{"compound": "formation of Cl* and H* from HCl* on the Si-terminated IrSi(011) slab (bulk lattice parameters b < a < c)", "method": "harmonic transition-state theory on RPBE//rev-vdW-DF2", "log10(kf/s⁻¹) at 200 °C": 10.5, "log10(kf/s⁻¹) at 300 °C": 10.8, "log10(kf/s⁻¹) at 400 °C": 11.0, "log10 of the backward rate constant in site⁻¹ s⁻¹ at 300 °C and unit coverages": 0.3, "log10 γ at 300 °C, γ = reaction probability per gas-surface collision": -3.6}
{"compound": "adsorbed cyclo[C(C)CHCHCHCH] on the Ni-terminated δ-Ni₂Si(100) surface (axes b < a < c)", "method": "rev-vdW-DF2", "d(C_ads–Ni_surf), shortest [Å]": 1.85, "d(C_ads–Si_surf), shortest [Å]": 2.08, "length of the longest C-C bond within the adsorbed species [Å]": 1.48}
{"compound": "Ni-Al compound Ni₃Al₄", "space_group": "Ia-3d, no. 230", "method": "rev-vdW-DF2", "formation energy [eV atom⁻¹]": -0.6}
{"compound": "3-layer stack of WSi2N4 in AbBcBbA BcCaCcB CbBaBbC stacking", "system": "stacking sequence read from the bottom up, capital letters denote anions", "method": "r²SCAN+rVV10", "remark": "not checked against measurements", "Eb per interface [meV/Å^2]": 28.86, "electrostatic potential offset between vacuum plateaus (top minus bottom) [mV]": 133.2, "out-of-plane 2D polarization (positive upward) [pC/m]": 1.179}
{"compound": "clean Si(001)-2×1", "system": "band of the antisymmetric Ge-H stretch of GeH2 bonded to Ge and Si (one mode per cell) at the reacting site after the step Ge2H6(g) → Ge2H5* + H* (at neighbouring atoms of two dimers in one row (bare Si and bare Si)), 2.4 nm² cell", "method": "rev-vdW-DF2", "remark": "the product may have lower forms", "harmonic vibrational frequency [cm^-1]": 2064}
{"compound": "the reaction CH2CCH2* → CH2CCH* + H* on Ir(211)", "method": "RPBE//rev-vdW-DF2", "forward activation barrier from the adsorbed reactant [eV]": 0.85, "transition-state energy relative to the gas-phase reactant [eV]": -1.24}
{"compound": "Al2O3", "system": "recoiling O atom, corundum structure, bonded to 4 Al, 190-atom cell at 0 K, kicked along [0.96 -1 0.04 0.74], 29° from pointing at a bonded neighbour, on a line that passes 0.8 Å from the O atom 2.6 Å ahead, one trajectory after a recoil of 46.9 eV", "method": "r²SCAN molecular dynamics", "recoil atom displacement after 28.35 fs [Å]": 2.37, "recoil atom displacement after 42.49 fs [Å]": 2.45, "recoil atom displacement after 63.22 fs [Å]": 2.77, "recoil atom displacement after 92.59 fs [Å]": 2.77, "recoil atom displacement after 139.61 fs [Å]": 2.69, "recoil atom displacement after 211.01 fs [Å]": 2.94}
{"compound": "amorphous Ga-Zn oxide (Ga:Zn = 1:2)", "system": "O atom (bonded to 2 Ga and 2 Zn; 2.96 Å from the defect) at an O vacancy (charge +2; the missing O was bonded to 2 Ga and 2 Zn; nearest metals Ga at 2.1 Å, Zn at 2.4 Å, Zn at 2.8 Å, Ga at 3.0 Å and Zn at 3.4 Å)", "method": "LAK on r²SCAN geometries", "remark": "such values missed their lab check; a learned potential made the glass; includes a lasting rearrangement of the glass", "¹⁷O C_Q [MHz]": -2.97}